Crystal	Space group	Case	Method	Remark	Substitution energy [eV]
orthorhombic ordered Hf0.5Zr0.5H2	Imma	niobium at the zirconium position (Nb_Zr) (site 2 of 2), sublattice concentration 1/4	DFT (r2SCAN)	-	1.4
WMoSTe3	P3m1	Cl substituting for S, 1 in 4	MACE-MPA-0 (machine-learned potential)	doubtful: it includes the strain energy of another functional's geometry	0.7
trigonal ordered AlSe0.75S0.25	P3m1	zinc at the aluminum position (Zn_Al) (site 4 of 4), sublattice concentration 1/16	MACE-MPA-0+D3(BJ) (machine-learned potential)	-	0.7
triclinic titanium niobium vanadium oxide Ti2NbVO8	P1	zirconium at the titanium position (Zr_Ti) (site 2 of 2), sublattice concentration 1/6	DFT (r2SCAN)	doubtful: it includes the strain energy of another functional's geometry	-1.2
tetragonal HfSi4C5	I-4	boron at the carbon position (B_C) (next to 4 Si), sublattice concentration 1/20	DFT (PBEsol)	-	1.8
D019 Fe3Ga	-	cadmium at the gallium position (Cd_Ga), sublattice concentration 1/6	DFT (PBEsol)	doubtful	1.9
rhombohedral LaAlO3	-	strontium at the lanthanum position (Sr_La), sublattice concentration 1/8	DFT (PBEsol)	-	3.5
WMoS3Se	Cm	Re substituting for Mo (next to 5 S and 1 Se), 1 in 4	r²SCAN+rVV10	doubtful: it includes the strain energy of another functional's geometry	1.9
trigonal TaWS3Te	P3m1	vanadium at the tantalum position, sublattice concentration 1/4	rev-vdW-DF2	-	0.6
hexagonal ordered W0.5Mo0.5Te2	P-6m2	indium at the tungsten position (In_W), sublattice concentration 1/4	DFT (PBEsol)	doubtful: it includes the strain energy of another functional's geometry	2.2
trigonal Te	P3_121	substitutional phosphorus dopant (P_Te), sublattice concentration 1/27	DFT (LDA)	doubtful: it includes the strain energy of another functional's geometry	0.4
Rh2As	Fm-3m	Sn substituting for As, 1 in 8	r²SCAN+rVV10	doubtful: it includes the strain energy of another functional's geometry	1.0
Sb4S3Se3	Pm	Te substituting for Se (site 5 of 6), 1 in 12	MACE-MPA-0+D3(BJ) (machine-learned potential)	-	0.5
tetragonal zirconium silicide Zr2Si	I4/mcm	scandium at the zirconium position (Sc_Zr), sublattice concentration 1/16	DFT (PBEsol)	-	0.4
triclinic In2Ga4P5As	P1	tin at the indium position (Sn_In) (next to 1 As and 3 P), sublattice concentration 1/4	MACE-MPA-0+D3(BJ) (machine-learned potential)	-	0.4
tetragonal Ge2SiN4	I-42d	sulfur at the nitrogen position (S_N), sublattice concentration 1/16	PBE+D3	doubtful: it includes the strain energy of another functional's geometry	3.0
HfNbSnS6	P3m1	Se substituting for S (site 5 of 6), 1 in 24	PBE+D3(BJ)	-	0.4
Bi2GaAlO6	R3	Sn substituting for Bi (site 1 of 2), 1 in 8	DFT (LDA)	-	0.6
trigonal tantalum zinc sulfide Ta2ZnS4	P-3m1	nickel at the zinc position (Ni_Zn), sublattice concentration 1/4	MACE-MPA-0 (machine-learned potential)	doubtful: it includes the strain energy of another functional's geometry	-0.2
triclinic indium aluminum arsenide In5AlAs6	P1	silicon at the arsenic position (Si_As) (site 4 of 6), sublattice concentration 1/12	r²SCAN+SOC	doubtful: it includes the strain energy of another functional's geometry	1.9
ordered AlSe0.5S0.5	-	iodine at the selenium position (I_Se) in a sheet, sublattice concentration 1/9	DFT (PBE)	doubtful: it includes the strain energy of another functional's geometry	1.8
WMoSe2Te2	P3m1	Sb substituting for W, under +2.25% of biaxial strain in the (0001) plane, 1 in 4	PET-OMAD-S (machine-learned potential)	doubtful: it includes the strain energy of another functional's geometry	2.9
rhombohedral Li6SbBi	R-3m	zinc at the lithium position (Zn_Li) (next to 1 Bi, 10 Li and 3 Sb), -0.5% biaxial strain in the (0001) plane (cubic {111}), 1 in 24 substituted	DFT (PBE)	doubtful: it includes the strain energy of another functional's geometry	1.5
cubic ordered Si0.75Ge0.25C	P-43m	indium at the germanium position (In_Ge), sublattice concentration 1/4	DFT (PBEsol)	doubtful: it includes the strain energy of another functional's geometry	2.8